Task: estimate the r²SCAN result for In<sub>3</sub>RuSc (space group Pm-3m).
Answer: electronic density of states at the Fermi level N(E<sub>F</sub>) 0.29 per eV per atom

Q: What does r²SCAN give for In<sub>3</sub>PdBa<sub>2</sub> (space group Cm)?
A: The electronic density of states at the Fermi level N(E<sub>F</sub>) is 0.28 per eV per atom.

Q: What does r²SCAN give for CuCoLa<sub>4</sub> (space group P2<sub>1</sub>/m)?
A: The electronic density of states at the Fermi level N(E<sub>F</sub>) is 1.01 per eV per atom.

Task: estimate the r²SCAN result for Ag<sub>3</sub>ScY<sub>4</sub> (space group Pmmm).
Answer: electronic density of states at the Fermi level N(E<sub>F</sub>) 0.87 per eV per atom

Task: estimate the r²SCAN result for Ag<sub>4</sub>Te<sub>3</sub>S<sub>8</sub> (space group R-3m).
Answer: electronic density of states at the Fermi level N(E<sub>F</sub>) 0.13 per eV per atom

Task: estimate the r²SCAN result for NiSrSiN (space group P4/nmm).
Answer: electronic density of states at the Fermi level N(E<sub>F</sub>) 0.34 per eV per atom

Task: estimate the r²SCAN result for RhZrSi<sub>3</sub> (space group Cmmm).
Answer: electronic density of states at the Fermi level N(E<sub>F</sub>) 0.29 per eV per atom

Q: What does r²SCAN give for AlRh<sub>6</sub>Mn<sub>5</sub> (space group Immm)?
A: The electronic density of states at the Fermi level N(E<sub>F</sub>) is 0.47 per eV per atom.

Q: What does r²SCAN give for GaNi<sub>8</sub>Sb<sub>2</sub> (space group C2/m)?
A: The electronic density of states at the Fermi level N(E<sub>F</sub>) is 0.75 per eV per atom.

Q: What does r²SCAN give for LaCo9Si4 (space group I4/mcm)?
A: The electronic density of states at the Fermi level N(E<sub>F</sub>) is 0.39 per eV per atom.

Task: estimate the r²SCAN result for Ca4Ga2Ge5 (space group P2/m).
Answer: electronic density of states at the Fermi level N(E<sub>F</sub>) 0.23 per eV per atom

Q: What does r2SCAN+rVV10 give for Y<sub>6</sub>SbTe<sub>3</sub>S<sub>2</sub> (space group C2/m)?
A: The electronic density of states at the Fermi level N(E<sub>F</sub>) is 0.40 per eV per atom.

Q: What does r²SCAN give for neodymium hexaboride (space group Pm-3m)?
A: The electronic density of states at the Fermi level N(E<sub>F</sub>) is 0.10 per eV per atom.

Task: estimate the r²SCAN result for Al<sub>2</sub>Co (space group Fddd).
Answer: electronic density of states at the Fermi level N(E<sub>F</sub>) 0.50 per eV per atom

Q: What does r²SCAN give for RuMoMg<sub>2</sub> (space group P4mm)?
A: The electronic density of states at the Fermi level N(E<sub>F</sub>) is 0.30 per eV per atom.

Task: estimate the r²SCAN result for Y3In (space group Immm).
Answer: electronic density of states at the Fermi level N(E<sub>F</sub>) 0.84 per eV per atom